{"formula": "AlRu₂Sc₃", "sg": "P4/mmm, No. 123", "xc": "DFT-PBEsol", "bulk modulus [GPa]": 120}
{"formula": "IO₆PbSc", "sg": "P312, No. 149", "xc": "MACE-MPA-0 (machine-learned potential)", "bulk modulus [GPa]": 83}
{"formula": "Ga₂ScYZn₂", "sg": "P3̄m1, No. 164", "xc": "PET-OMAD-S (machine-learned potential)", "bulk modulus [GPa]": 81}
{"formula": "AgI₃Mg", "sg": "R3̄, No. 148", "xc": "PET-MAD-S 1.6 (machine-learned potential)", "bulk modulus [GPa]": 14}
{"formula": "Be3SO2", "sg": "Cmc21", "xc": "rVV10", "bulk modulus [GPa]": 154}
{"formula": "CuInLa₂Si₂", "sg": "P6̄m2, No. 187", "xc": "hybrid DFT (HSE06)", "bulk modulus [GPa]": 76}
{"formula": "AuBeCuSe₄Si", "sg": "I4̄, No. 82", "xc": "PET-OMAD-S (machine-learned potential)", "bulk modulus [GPa]": 73}
{"formula": "In₃O₈ScSr₂", "sg": "Cm, No. 8", "xc": "DFT-PBEsol", "bulk modulus [GPa]": 143}
{"formula": "AsBaBe₂P", "sg": "I4mm, No. 107", "xc": "SevenNet-0 (machine-learned potential)", "remark": "doubtful: it relaxed to a cell whose proportions differ from the given one's by over 8%", "bulk modulus [GPa]": 62}
{"formula": "AsIn₃Te₄Zn", "sg": "P1, No. 1", "xc": "hybrid DFT (HSE06)", "bulk modulus [GPa]": 29}
{"formula": "TiCd2", "sg": "P6/mmm", "xc": "DFT (LDA)", "bulk modulus [GPa]": 109}
{"formula": "CaCu₂Ga₃", "sg": "P6/mmm, No. 191", "xc": "DFT-PBEsol", "bulk modulus [GPa]": 86}
{"formula": "Pd2CuIn", "sg": "I4/mmm", "xc": "DFT-PBEsol", "bulk modulus [GPa]": 164}
{"formula": "As₂BrIZn₄", "sg": "I4̄, No. 82", "xc": "DFT-PBEsol", "bulk modulus [GPa]": 42}
{"formula": "Mg2Ti2Pd", "sg": "I4/mmm", "xc": "DFT-PBEsol", "bulk modulus [GPa]": 80}
{"formula": "Sc3Ru2Ni", "sg": "Cmmm", "xc": "PET-OMat-S (machine-learned potential)", "bulk modulus [GPa]": 128}
{"formula": "Al₂Ir₂La", "sg": "I4/mmm, No. 139", "xc": "MACE-MPA-0 (machine-learned potential)", "bulk modulus [GPa]": 102}
{"formula": "Cd₃SSe₃TeZn₂", "sg": "Cm, No. 8", "xc": "Stillinger-Weber (force field)", "bulk modulus [GPa]": 60}
{"formula": "SSe₂TeZn₄", "sg": "Pm, No. 6", "xc": "rVV10", "bulk modulus [GPa]": 26}
{"formula": "PtAlF6", "sg": "C2/m", "xc": "rVV10", "bulk modulus [GPa]": 48}
{"formula": "Pt₅SeZn", "sg": "P4/mmm, No. 123", "xc": "SevenNet-l3i5 (machine-learned potential)", "bulk modulus [GPa]": 179}
{"formula": "As₂Ga₃InN₂", "sg": "R3m, No. 160", "xc": "PET-MAD-S 1.6 (machine-learned potential)", "bulk modulus [GPa]": 88}
{"formula": "ClCs₅F₄", "sg": "C2/m, No. 12", "xc": "DFT-PBEsol", "bulk modulus [GPa]": 19}
{"formula": "Mg7ZnSn4", "sg": "P-43m", "xc": "DFT-PBEsol", "bulk modulus [GPa]": 45}
{"formula": "Mg₂Nb₂Se₇", "sg": "C2/m, No. 12", "xc": "SevenNet-0 (machine-learned potential)", "bulk modulus [GPa]": 33}
{"formula": "monoclinic CNRb", "xc": "PET-OMat-S (machine-learned potential)", "bulk modulus [GPa]": 16}
{"formula": "I₆Na₂PbSr", "sg": "R3, No. 146", "xc": "DFT-PBEsol", "bulk modulus [GPa]": 16}
{"formula": "MgPb4S4Se", "sg": "C2/m", "xc": "PET-OMAD-S (machine-learned potential)", "bulk modulus [GPa]": 49}
{"formula": "AlNbO₄ (aluminium niobate)", "sg": "P2/c, No. 13", "xc": "PET-MAD-S 1.6 (machine-learned potential)", "bulk modulus [GPa]": 212}
{"formula": "KAlSe2", "sg": "R-3m", "xc": "PET-OMat-S (machine-learned potential)", "bulk modulus [GPa]": 43}
{"formula": "BiInSeSn", "sg": "P3m1, No. 156", "xc": "rev-vdW-DF2", "bulk modulus [GPa]": 29}
{"formula": "S₅SeTaZr₂", "sg": "P3m1, No. 156", "xc": "r2SCAN+D3(BJ)", "bulk modulus [GPa]": 44}